- Pm-3m NiAl(110) on P4/mmm TiAlN2(110) [rock salt (100)]: r2SCAN+rVV10 work of separation 1.73 J m⁻², shortest interfacial contact distance 2.03 Å, contact potential difference 2.43 eV
- Al(001) on BeO(10−10) (wurtzite structure): r2SCAN+rVV10 (remark: this method failed a lab check: a work of adhesion's change between two substrates) work of separation 0.47 J m⁻², min(W$_{sep}$, 2γ_metal) 0.47 J m⁻², Young's contact angle 127 °
- Bi(0001) bonded to LaPO$_4$(010): r2SCAN+rVV10 (remark: this method failed a lab check: a work of adhesion's change between two substrates) work of separation 0.29 J m⁻², min(W$_{sep}$, 2γ_metal) 0.29 J m⁻², Young's contact angle 94 °
- CoAl(110) bonded to TiSi(001): r2SCAN+rVV10 work of separation 3.30 J m⁻², min(W$_{sep}$, 2γ_metal) 3.30 J m⁻², Young's contact angle 76 °, interface distance d$_{int}$ 1.81 Å
- NiSb$_2$(110) [Pnnm] on a Si$_3$Ge(112) [P$\bar{4}$m2] [diamond structure (110)] substrate: r2SCAN+rVV10 (remark: this method failed a lab check: work of separation) work of separation 1.93 J m⁻²
- WS$_2$(0001) [P6$_3$/mmc] on an Ag$_2$BaS$_2$(0001) [P$\bar{3}$m1] substrate: r2SCAN+rVV10 work of separation 0.47 J m⁻², shortest interfacial contact distance 2.79 Å, interface dipole (ID) -0.23 eV
- MgF$_2$(100) [P4$_2$/mnm] on a HgCdO$_2$(11$\bar{1}$) [C2/m] substrate: r2SCAN+rVV10 work of separation 0.54 J m⁻², shortest interfacial contact distance 2.05 Å, interface dipole (ID) 1.16 eV
- ScS(100) [Fm$\bar{3}$m] on a Cs$_2$S$_3$(010) [Cmc2$_1$] substrate: r2SCAN+rVV10 (remark: this method failed a lab check: work of separation) work of separation 0.64 J m⁻²
- LaPd$_3$(100) [Pm$\bar{3}$m] on a MoB(001) [I4$_1$/amd] substrate: r2SCAN+rVV10 work of separation 3.65 J m⁻², shortest interfacial contact distance 2.10 Å, contact potential difference 0.12 eV
- I-42m Cu2ZnGeSe4(001) on Pa-3 SrN2O6(100): r2SCAN+rVV10 work of separation 0.22 J m⁻², shortest interfacial contact distance 2.39 Å, interface dipole (ID) 0.19 eV
- Be$_2$C(111) [Fm$\bar{3}$m] on a Cu$_3$PSe$_4$(110) [Pmn2$_1$] substrate: r2SCAN+rVV10 work of separation 0.54 J m⁻², shortest interfacial contact distance 2.07 Å, interface dipole (ID) -0.77 eV
- LiO(10$\bar{1}$0) [P6$_3$/mmc] on a Cu$_3$AsS$_4$(010) [Pmn2$_1$] substrate: r2SCAN+rVV10 work of separation 0.27 J m⁻², shortest interfacial contact distance 2.48 Å, interface dipole (ID) -1.34 eV
- Ca$_2$PI(0001) [R$\bar{3}$m] on an InAs(111)A [F$\bar{4}$3m] substrate: r2SCAN+rVV10 work of separation 0.42 J m⁻², shortest interfacial contact distance 2.85 Å, interface dipole (ID) 0.82 eV
- CaWO$_4$(112) [I4$_1$/a] on a CdS(11$\bar{2}$0) [P6$_3$mc] substrate: r2SCAN+rVV10 work of separation 0.66 J m⁻², shortest interfacial contact distance 2.28 Å, interface dipole (ID) 0.02 eV
- Sb(0001) on CaWO4(001) (scheelite structure): r2SCAN+rVV10 (remark: this method failed a lab check: a work of adhesion's change between two substrates) work of separation 0.28 J m⁻², min(W$_{sep}$, 2γ_metal) 0.28 J m⁻²
- LaCd(100) [Pm$\bar{3}$m] on a Sb$_2$Se$_3$(100) [Pnma] substrate: r2SCAN+rVV10 (remark: this method failed a lab check: work of separation) work of separation 3.06 J m⁻²